Simulation summary

Crystal; Space group; Case; Theory; Result
A15 Mo₃Sn; -; -; DFT-PBEsol; mean density of states in a window of roughly ±0.2 eV centred on E_F 0.597 states/eV per atom
BaAuZn₂; R3m, no. 160; on the lattice of BaCuZn2; r2SCAN+SOC; "mean density of states in a window of roughly ±0.2 eV centred on E_F 0.500 states/eV per atom; Fermi-surface average of v_F 5.924 10⁵ m/s"
Co₄Ni; Immm, no. 71; -1.2% biaxial strain in the (100) plane; MS0; "mean density of states in a window of roughly ±0.2 eV centred on E_F 0.653 states/eV per atom; degree of spin polarisation around E_F -52.59 %; largest local magnetic moment (spin contribution) 1.762 μB"
Y₃AlO; Pm3̄m, no. 221; -; SG4; "mean density of states in a window of roughly ±0.2 eV centred on E_F 0.561 states/eV per atom; arithmetic mean of the Voigt and Reuss shear moduli 56.12 GPa; VRH Young's modulus 139.4 GPa; elastic tensor component C11 167.2 GPa; elastic tensor component C12 51.72 GPa; elastic tensor component C44 55.07 GPa"